Simulation summary

When 119Sn Mössbauer spectroscopy of tin technetium fluoride SnTcF$_{6}$ (space group R$\bar{3}$) is calculated with r²SCAN, the Sn isomer shift relative to CaSnO$_{3}$ or SnO$_{2}$ is 4.60 mm/s, the quadrupole splitting (QS) at the Sn site is 0.16 mm/s, the tin electric field gradient (V$_{zz}$) is -1.92 ×10²¹ V/m² and the asymmetry parameter η of the Sn EFG tensor is 0.00.

We ran r²SCAN on 119Sn Mössbauer spectroscopy of intermetallic BaZn$_{4}$Sn$_{12}$ (space group Im$\bar{3}$) and found that its Sn isomer shift relative to CaSnO$_{3}$ or SnO$_{2}$ is 2.41 mm/s, its quadrupole splitting (QS) at the Sn site is 0.84 mm/s, its tin electric field gradient (V$_{zz}$) is -10.2 ×10²¹ V/m² and its asymmetry parameter η of the Sn EFG tensor is 0.07.

When 119Sn Mössbauer spectroscopy of intermetallic Ba$_{2}$Ag$_{3}$Zn$_{4}$Sn (space group P$\bar{4}$m2) is calculated with r²SCAN, the Sn isomer shift relative to CaSnO$_{3}$ or SnO$_{2}$ is 2.01 mm/s, the quadrupole splitting (QS) at the Sn site is 1.05 mm/s, the tin electric field gradient (V$_{zz}$) is -12.7 ×10²¹ V/m² and the asymmetry parameter η of the Sn EFG tensor is 0.00.

We ran r²SCAN on 119Sn Mössbauer spectroscopy of barium iridium tin germanide BaIrSnGe (space group P4/nmm) and found that its Sn isomer shift relative to CaSnO$_{3}$ or SnO$_{2}$ is 2.29 mm/s, its quadrupole splitting (QS) at the Sn site is 0.97 mm/s, its tin electric field gradient (V$_{zz}$) is -11.7 ×10²¹ V/m² and its asymmetry parameter η of the Sn EFG tensor is 0.00.